Simulation summary

formula, symmetry, theory, enthalpy of formation [eV/atom]
Ba2Mg(BO3)2, "R-3m, #166", r2SCAN+rVV10, -3.08
Tl4PbO3, P3m1, hybrid DFT (HSE06), -0.55
KNaCoN, Pmmm, DFT (r2SCAN), -0.07
Y4C2Cl5, Immm, r2SCAN+rVV10, -1.92
ordered Ba0.5Sr0.5HgO2, "R-3m, #166", HSEsol, -1.71
CsPbSb, "Imm2, #44", DFT-PBEsol, -0.32
Ba(PF6)2, "P-3m1, #164", r2SCAN+rVV10, -3.17
Y4NiPbSb3, "Immm, #71", DFT (r2SCAN), -1.07
Sr2NiTeO6, "I4/m, #87", r2SCAN+U, -2.23
EuMnBi2, "I4/mmm, #139", DFT (r2SCAN), -0.58
HfGePo2Te2, "Cm, #8", vdW-DF-cx, -0.36
Na1.5Li1.5CrF6 garnet, -, r2SCAN+U, -3.13